Computed values

| Crystal | Symmetry | Case | Method | Remark | Result |
|---|---|---|---|---|---|
| monoclinic hafnium oxide | P2_1/c | point defect Pb_Hf | HSE06 | a further charge may be stable | q_max (stable charge states) 0.00 e; lower end of the stable charge-state range -2 e |
| Bi1 Sb1 Te3 | P2/m | point defect C_Sb, ordered alloy | HSE06 | this method missed its lab check | q_max (stable charge states) 1 e; lower end of the stable charge-state range -1 e |
| S3 Se1 Zn4 | P-43m | point defect Li_i, ordered alloy | HSE06 | a lower state may be missing; this method missed its lab check | q_max (stable charge states) 1 e; lower end of the stable charge-state range 0.00 e |
| cubic zinc sulfide | - | point defect Cl_i | HSE06 | a lower state may be missing; this method missed its lab check | q_max (stable charge states) 1 e; lower end of the stable charge-state range -1 e |
| 2H-molybdenum diselenide | - | point defect Pt_Mo | r2SCAN+rVV10 with HSE06 band edges | - | q_max (stable charge states) 1 e |
| Bi3 Sb1 Te6 | R-3m | point defect B_i, ordered alloy | DD-RSH-CAM | a lower state may be missing; a charge may not be stable; a further charge may be stable; this method missed its lab check | q_max (stable charge states) 3 e |
| HZO | P-1 | point defect Sr_Zr, ordered alloy | HSE06 | a further charge may be stable | q_max (stable charge states) 1 e; lower end of the stable charge-state range -2 e |
| rocksalt lead selenide | Fm-3m | Er atom occupying a Pb lattice site | DD-RSH-CAM | a further charge may be stable; this method missed its lab check | q_max (stable charge states) 1 e; lower end of the stable charge-state range 0.00 e |
| Al3 Ga1 P4 | P-43m | point defect K_i, ordered alloy | HSE06 | a lower state may be missing; this method missed its lab check | q_max (stable charge states) 1 e; lower end of the stable charge-state range 0.00 e |
| α-germanium selenide | Pnma | point defect Cd_Ge | r2SCAN+rVV10 with HSE06 band edges | - | q_max (stable charge states) 0.00 e |
| Al1 Ga1 Sb2 | P-4m2 | point defect Fe_Al, ordered alloy | r2SCAN+rVV10 with HSE06 band edges | this method missed its lab check | q_max (stable charge states) 0.00 e; lower end of the stable charge-state range -1 e |
| monoclinic zirconia | P2_1/c | point defect Sc_Zr | r2SCAN with HSE06 band edges | a further charge may be stable; this method missed its lab check | q_max (stable charge states) 1 e; lower end of the stable charge-state range -1 e |